{"formula": "a-In-Ga-Mg-O (In:Ga:Mg = 1:1:1) containing an H_i defect", "case": "averaged across sites", "xc": "hybrid DFT (HSE06)", "remark": "a learned potential made the glass; not checked against measurements; leaves out levels buried in the valence band, so may be too shallow; some of its traps are shallow in r2SCAN, and may ionise in a larger cell", "filled Kohn-Sham defect level relative to the conduction band minimum (charge -1, as a hydroxyl beside two trapped electrons) [eV]": -1.33}
{"formula": "amorphous mixed oxide of indium, gallium and zinc in the atomic proportions 2:3:1", "case": "O atom (bonded to 3 Ga; 2.57 Å from the defect) at an O vacancy holding one H (charge +1; as H on metal; the missing O was bonded to 1 In, 2 Ga and 1 Zn; nearest metals Ga at 2.0 Å, Zn at 2.1 Å, In at 2.3 Å, Ga at 2.4 Å and Ga at 3.4 Å)", "xc": "DFT (r2SCAN)", "remark": "such values missed their lab check; a learned potential made the glass; includes a lasting rearrangement of the glass", "quadrupole coupling C_Q of ¹⁷O [MHz]": 5.93, "field-gradient asymmetry η": 0.49}
{"formula": "interstitial Ta solute atom in organically modified silicate glass (SiCOH) with two methyl groups to every three Si", "case": "charge q = +2, E_F − E_VBM = E_g/2, mean of the per-cell minimum-energy sites", "xc": "HSE06 on r²SCAN geometries", "remark": "not checked against measurements; the glass is a bond-switching model", "solution energy (against a free Ta atom) [eV]": -2.61}
{"formula": "corundum (Al2O3)", "case": "complex formed by O-site F and O-site Cl, charge +1, spin 1/2, about C1 symmetry, nucleus: Al with 4 O at 1.77 to 2.01 Å and 1 Cl at 2.18 Å, 2.56 Å from the atom with the most spin", "xc": "hybrid DFT (HSE06)", "remark": "this charge is never the stable one", "net spin on the atom (in its Voronoi cell) [electrons]": 0.234, "net s spin on the atom (in its PAW sphere) [electrons]": 0.052, "net p spin on the atom (in its PAW sphere) [electrons]": 0.057, "net d spin on the atom (in its PAW sphere) [electrons]": 0.019}
{"formula": "Al3Zr", "sg": "I4/mmm", "case": "free-standing (001) slab, 1.08 nm thick,, D0_23, 7 layers, both faces aluminum-terminated, cutting plane 2.14 Å above the next aluminum/zirconium layer", "xc": "DFT (r2SCAN)", "remark": "this method missed its lab check on elements' work functions", "work function [eV]": 4.33}
{"formula": "amorphous InGaZnO4 generated with a cooling rate of 3 K/ps", "case": "Zn atom (bonded to 4 O; to 5 O without the defect; 3.83 Å from the defect) at an O vacancy holding two H (charge +2; as one H on metal and a hydroxyl; the missing O was bonded to 2 In and 2 Zn; nearest metals In at 2.1 Å, In at 2.1 Å, Zn at 2.2 Å, Zn at 2.5 Å and Ga at 3.4 Å)", "xc": "LAK on r²SCAN geometries", "remark": "such values missed their lab check; a learned potential made the glass", "quadrupole coupling C_Q of ⁶⁷Zn [MHz]": 33.4}
{"formula": "ordered Mg0.25Zn0.75Se", "sg": "P-43m", "case": "Se-site P, atomically ordered alloy, growth limit most favourable to defect formation, phosphorus and selenium chemical potentials of -0.4 and -1.5 eV, respectively, measured from the elements", "xc": "r²SCAN with HSE06 band edges", "remark": "the defect may not keep this charge in a larger cell; an unsure finite-size correction; not checked against measurements", "formation energy with Fermi level at valence band top (charge +4) [eV]": 1.91}
{"formula": "amorphous mixed oxide of indium, gallium and zinc in the atomic proportions 3:1:2", "case": "O atom (bonded to 1 In, 1 Ga and 2 Zn; 3.05 Å from the defect) at an O vacancy holding one H (charge +1; as H on metal; the missing O was bonded to 1 In and 2 Zn; nearest metals Zn at 1.9 Å, Zn at 2.0 Å, In at 2.1 Å, In at 3.3 Å and Ga at 3.4 Å)", "xc": "LAK on r²SCAN geometries", "remark": "such values missed their lab check; a learned potential made the glass; the sign means little, as η is near 1", "quadrupole coupling C_Q of ¹⁷O [MHz]": -1.89}
{"formula": "a-InGaO (In:Ga = 1:2)", "case": "In atom (bonded to 5 O; 2.54 Å from the defect) at an O vacancy (charge +2; the missing O was bonded to 1 In and 2 Ga; nearest metals Ga at 1.7 Å, Ga at 2.0 Å, In at 2.5 Å, Ga at 3.0 Å and Ga at 3.0 Å)", "xc": "LAK on r²SCAN geometries", "remark": "such values missed their lab check, which had only other elements; a learned potential made the glass", "quadrupole coupling C_Q of ¹¹⁵In [MHz]": 237}
{"formula": "(CH3)3CNH2 adsorbed on the (111) surface of Ir precovered with 2.5 Me-amd per nm²", "case": "1.61 nm² cell, Me-amd: N,N'-dimethylacetamidinate", "xc": "rev-vdW-DF2", "shortest bond from adsorbate N to surface Ir [Å]": 2.18, "longest C-C bond length within the adsorbate [Å]": 1.54, "C-N bond length within the adsorbate [Å]": 1.50}
{"formula": "TiSi", "sg": "Pnma", "case": "Rh diffusion via vacancies, substituting for Si, with an Si vacancy partner, cell setting b < c < a", "xc": "PBEsol on r²SCAN geometries", "remark": "not checked against measurements; an upper bound; activation energies built on it missed their lab check", "migration barrier (along [010]) [eV]": 2.13, "upper bound on the migration barrier (in all three dimensions) [eV]": 2.90, "top of the highest hop in which the guest moves (above the lowest guest-vacancy pair) [eV]": 1.61}
{"formula": "amorphous mixed oxide of indium, gallium and zinc in the atomic proportions 2:1:2", "case": "In atom (bonded to 6 O at 2.06 to 2.41 Å), quenched, defect-free, sample ID 5", "xc": "LAK on r²SCAN geometries", "remark": "such values missed their lab check, which had only other elements; a learned potential made the glass", "quadrupole coupling C_Q of ¹¹⁵In [MHz]": 228}
{"formula": "N on O's site near the interface of amorphous SiO2 on amorphous InGaZnO4", "case": "1.3 Å into the amorphous SiO2 from interface 1, at a site bonded to 2 Si + 1 Zn", "xc": "hybrid DFT (HSE06)", "remark": "one site in one model; this method missed its lab check; includes rebonding", "vertical level above valence band of amorphous InGaZnO4 (charge 0 to -1) [eV]": 3.23, "relaxation energy after the vertical transition (charge 0 to -1) [eV]": 1.32, "vertical level above valence band of amorphous InGaZnO4 (charge -1 to 0) [eV]": 0.67, "relaxation energy after the vertical transition (charge -1 to 0) [eV]": 1.24, "mass-weighted displacement ΔQ between the charge states (0/-1) [amu^½ Å]": 5.6}
{"formula": "monoclinic HfO2", "sg": "P21/c", "case": "La on Hf's site next to La on Hf's site, charge -1, spin 1/2, about C1 symmetry, nucleus: O with 3 Hf at 2.05 to 2.17 Å, 2.8 Å from the atom with the most spin", "xc": "r²SCAN on HSE06 geometries", "remark": "this charge is never the stable one; in a test radical the isotropic part was over 25% off the all-electron value", "isotropic ¹⁷O hyperfine coupling a [MHz]": -8.65, "axial ¹⁷O hyperfine coupling b (A∥ = a + 2b) [MHz]": -6.81}
{"formula": "pristine Ru(0001)", "case": "band of the Ru-C stretch of C bonded to O and Ru (2 modes per cell) at the reacting site after the step W(CO)5* → W(CO)4* + CO* (earlier: W(CO)6 dissociates at its bond to CO), simulation cell of 1.0 nm²", "xc": "DFT-PBEsol", "remark": "the product may have lower forms", "mean length of the stretching bonds [Å]": 1.884}
{"formula": "interstitial O near the interface of HfO2/SiO2 on Si(001)", "case": "2.7 Å into the amorphous SiO2 from interface 2, the first interface of SiO2 with HfO2, bonded to 2 Si at charge -1, bonded to 2 Si at charge -2, Fermi level at the VBM of Si, against O2 molecules", "xc": "hybrid DFT (HSE06)", "remark": "one site in one model; its rebonding leaves an atom further out short of a bond; not converged with the cell's size; not checked against measurements", "formation energy (charge -1) [eV]": -2.73, "formation energy (charge -2) [eV]": -1.85}
{"formula": "reaction Ti(CH3)Cl3* → Ti(CH3)Cl2* + Cl* on Al-terminated γ-TiAl(110) precovered with 17.5 Al per nm²", "case": "A = 1.37 nm²", "xc": "harmonic transition-state theory on rev-vdW-DF2", "remark": "this method missed its lab check on clean surfaces' barriers; DFT didn't follow the whole path; may be too fast, as any rise to the separated fragments isn't counted", "log10 of the forward rate constant in s⁻¹ (200 °C)": 11.5, "log10 of the forward rate constant in s⁻¹ (300 °C)": 11.7, "log10 of the forward rate constant in s⁻¹ (400 °C)": 11.8, "log10 of the reaction probability per collision from the gas (300 °C)": -0.6}
{"formula": "rhombohedral YOF", "sg": "R-3m", "case": "Zr on Y's site, in the growth that favours it most, with chemical potentials relative to the elements of -0.39 eV for Zr and -1.76 eV for Y", "xc": "r²SCAN with HSE06 band edges", "remark": "the defect may not keep this charge in a larger cell; an unsure finite-size correction; not checked against measurements", "formation energy with Fermi level at valence band top (charge -5) [eV]": 33.59}
{"formula": "clean β-Ga2O3(010) slab", "case": "ordered monolayer of the sulfonic acid C8H18O3S (R-SO3H → RSO3* + H*, R = octyl, H* on a surface anion), areal density 2.91 nm⁻², 2-molecule supercell", "xc": "rev-vdW-DF2", "remark": "this kind of calculation missed its lab check; such changes were mostly too negative", "change in work function on coating (the step in the vacuum level, with no band bending) [eV]": -0.48}
{"formula": "4H-SiC", "case": "complex formed by Si-site Ge and a C-on-Si antisite, 4H polytype, charge 0, on the Si site with 4 C at 1.89 to 1.90 Å and the Si site with 4 C at 1.88 to 1.89 Å, atom: C with 4 C at 1.65 to 1.68 Å, part of the defect", "xc": "r²SCAN ΔSCF", "remark": "such values missed their lab check", "core-level C 1s binding-energy shift (relative to the mean over C's sites in the perfect crystal) [eV]": 3.41, "initial-state part of the C 1s shift (relative to the mean over C's sites in the perfect crystal) [eV]": 3.59, "final-state (screening) part of the C 1s shift (relative to the mean over C's sites in the perfect crystal) [eV]": -0.18}
{"formula": "conversion of the ring species cyclo[CH2CH2CH2CH2CH2CH2CHCH]* to cyclo[CH2CH2CH2CHCH2CH2CHCH]* with release of H* onto Rh(100)", "xc": "rev-vdW-DF2", "C-H distance in the transition state (breaking bond) [Å]": 1.61, "magnitude of the transition state's imaginary frequency (rigid slab) [cm-1]": 480, "net Bader charge on the adsorbate in the transition state [e]": -0.14, "zero-point correction to the forward barrier [eV]": -0.23}
{"formula": "a-SiO2 (4.1 OH/nm²)", "case": "band of the Si-O stretch of O bonded to Hf and Si (the higher in wavenumber of 2 such; one mode per cell) at the reacting site after the step (O)2Hf(NEtMe)2* + H2O → (O)2Hf(NEtMe)(OH)* + HNEtMe (earlier: Hf(NEtMe)4 binds at O-H and loses NEtMe as HNEtMe, then the grafted group loses NEtMe as HNEtMe to another O-H), simulation cell of 1.5 nm²", "xc": "r²SCAN+rVV10", "remark": "not checked against measurements; one small patch, and a learned potential made the glass; the product may have lower forms", "infrared intensity (per cell, field normal to the surface) [km/mol]": 160}
{"formula": "amorphous mixed oxide of indium, gallium and zinc in the atomic proportions 1:4:1", "case": "Ga atom (neighbours O at 1.81, 1.81 and 1.84 Å; H at 1.57 Å; nearest metal Ga at 3.01 Å; 1.57 Å from the defect) at interstitial H (charge -1; as H on metal; nearest metals Ga at 1.6 Å, Ga at 1.8 Å, Zn at 2.8 Å, Ga at 3.1 Å and In at 3.2 Å)", "xc": "DFT (r2SCAN)", "remark": "such values missed their lab check; a learned potential made the glass; usually not the lowest form at this charge; the sign means little, as η is near 1", "quadrupole coupling C_Q of ⁷¹Ga [MHz]": 5.6, "field-gradient asymmetry η": 1}
{"formula": "the gas-phase dissociative electron attachment e⁻ + Zr(NMe2)3(O2CH) → Zr(NMe2)2(O2CH) + NMe2⁻", "xc": "r²SCAN-D4//ωB97X-D3(BJ)", "remark": "not checked against measurements", "thermochemical threshold energy at 0 K [eV]": 3.17}